First-principles data

When rhombohedral SiBCP (No. 160) (temperature: 300) is calculated with DFT-r2SCAN, the lattice thermal conductivity along c at 300 K by the Boltzmann equation in r2SCAN is 286.10 W/(m K).